DFT results

Formula, Symmetry, System, Functional, Remark, Work function [eV]
ZrCoZn, P-62m, "(10-10) slab, 5.9 Å film", PBEsol, -, 3.8
CaMg2Cu4, I4/mmm, "(100) slab, 6.6 Å film", r2SCAN+rVV10, -, 4.1
YAg2Al2, P4/nmm, "(110) surface, 8.5 Å film", PBEsol, -, 4.2
Mg2Pt3Al, Cmmm, "(010) slab, 6.2 Å film", r²SCAN, -, 4.4
Co2NiAl4, R3m, "(11-20) slab, 5.4 Å film", PBEsol, -, 4.3
Ti3Mo, Imma, "(110) surface, 9.0 Å film", optB88-vdW, -, 4.0
Nb2WCN2, P-6m2, "(11-20) slab, 5.9 Å film", r2SCAN+SOC, -, 4.3
BaScAs, P4/nmm, "(101) slab, 11.9 Å film", BEEF-vdW, -, 2.5
Sc2SbSe, Pmmn, "(001) slab, 13.8 Å film", v2-sregTM, -, 4.5
Sc5PtAu4, P4/mmm, "(101) slab, 9.9 Å film", HSE03, -, 3.6
In2SnTeO8, Cmmm, "(100) slab, 10.0 Å film", r²SCAN, -, 7.4
MgNb2Ir3, P4/mmm, "(110) surface, 4.1 Å film", PBEsol, -, 4.3
Pt2Cu, -, "(0001) slab, about 13 Å thick, with Ni for the outermost Pt", MS0, -, 5.0
RhNiCu4, P4/mmm, "(110) slab, 3.6 Å film", LDA, -, 5.1
AgCu2Al4, I4mm, "(100) slab, 6.9 Å film", HSEsol, doubtful: the cell's symmetry or starting geometry may have kept it from a lower structure, 4.0
YZrAs, I4/mmm, "(100) surface, 6.1 Å film", PBEsol, -, 3.3
TiNbWAl, F-43m, "(110) slab, 11.2 Å film", PBEsol, -, 4.5
YMnC2, P63/mmc, "(11-20) surface, 8.4 Å film", r²SCAN, doubtful, 2.8
Pt4Ag, -, "(101) slab, about 10 Å thick ({531} on the underlying cubic axes)", HSE06, -, 5.1
Co2NiAl, I-4m2, "(100) slab, 7.3 Å film", HSE06, doubtful, 4.3
TiMnIrZn, F-43m, "(110) slab, 4.2 Å film", r²SCAN, doubtful, 4.2
LaFe, R-3m, "(11-20) slab, 5.9 Å film", r²SCAN, doubtful, 3.0
CaMg3Cu3, P63/m, "(0001) slab, 10.6 Å film", PBEsol, -, 3.5
δ-Pd2Al3, P-3m1, "(11-20) surface, 8.4 Å film", optB88-vdW, -, 4.7
MgAuSb, F-43m, "(110) surface, 13.7 Å film", v2-sregTM, -, 4.0
SrIrPdGa2, P4/nmm, "(100) surface, 8.7 Å film", PBEsol, -, 3.8
IrNiSi, F-43m, "(110) slab, 7.7 Å film", v2-sregTM, -, 5.1
Cu3Sn, Pm-3m, "(111) slab, 11.0 Å film", r²SCAN, -, 4.5
Ti2Ni2CuAl5, P4/mbm, "(100) slab, 13.0 Å film", PBEsol, -, 4.4
La3GeN, -, "(100) slab, about 10 Å thick (on the ordered crystal's own axes), with Gd for the outermost La", HSE06, -, 2.3
YPd2Sn, -, "(110) slab, about 7 Å thick, with Rh for the outermost Pd", HSE06, -, 3.8
LiMoOsAl, F-43m, "(110) slab, 6.4 Å film", vdW-DF-cx, -, 3.8